Computed values

DFT (r2SCAN) gives a (0001) slab of hexagonal ScRe3N6 (space group No. 182) (remark: may be polar) a surface energy σ of 2.6 J/m^2.

DFT (r2SCAN) gives a (102) slab of tetragonal CaNi2As2 (space group No. 139) (treated as non-magnetic) a surface energy σ of 0.8 J/m^2.

r²SCAN+rVV10 gives a (311) slab of cubic Ag3NbS4 (space group No. 215) (remark: may be polar) a surface energy σ of 0.6 J/m^2.

r²SCAN+rVV10 gives a (101) slab of tetragonal zinc aluminum selenide (ZnAl2Se4) (space group No. 82) (remark: may be polar) a surface energy σ of 0.7 J/m^2.

r²SCAN+rVV10 predicts that a (110) slab of cubic KSiTe (space group No. 202) has a surface energy σ of 0.3 J/m^2.

r²SCAN+rVV10 gives a (010) slab of monoclinic Sr2C3 (space group No. 12) a surface energy σ of 0.7 J/m^2.

DFT (r2SCAN) predicts that the (001) surface of Pd2AlO6 (space group P2/m) has a surface energy σ of 0.7 J/m^2.

DFT (r2SCAN) gives the (01-18) surface of W2NiP4 (space group R-3m) (no spin) a surface energy σ of 1.6 J/m^2.

r²SCAN+rVV10 predicts that a (001) slab of orthorhombic Sr3MgHfN4 (space group No. 52) has a surface energy σ of 1.0 J/m^2.

r²SCAN+rVV10 predicts that a (0001) slab of hexagonal KTi6Sb8 (space group No. 191) has a surface energy σ of 0.2 J/m^2.

DFT (r2SCAN) gives a (231) slab of orthorhombic Nb11VSi11B (space group No. 38) a surface energy σ of 1.5 J/m^2.

DFT (r2SCAN) gives a (201) slab of tetragonal Sc5In7Sn8 (space group No. 83) a surface energy σ of 0.5 J/m^2.